compound & space group & system & method & result \\
\hline
Y₂PtCuAl₄ & Amm2 & cell parameters taken from Sc₂PtCuAl₄ & r²SCAN+SOC & computed VBM–CBM gap 0.00 eV \\
Rh5Ni & P4/mmm & -1% uniaxial strain along [001] & r2SCAN & unit cell dimension a 2.688 Å; lattice parameter c 10.93 Å; theoretical density 12.05 g/cm³; mean nearest-neighbour (NN) spacing 2.610 Å; minimum first-shell distance around Ni 2.544 Å; maximum first-shell Ni–neighbour separation r_max 2.688 Å \\
In₄B₂As₃Sb₃ & P3m1 & - & r2SCAN & mean density of states in a window of roughly ±0.4 eV centred on E_F 0.119 states/eV per atom \\
AuCN (gold(I) cyanide) & P6mm & - & optB86b-vdW & average volume per atom 16.5 Å³/atom \\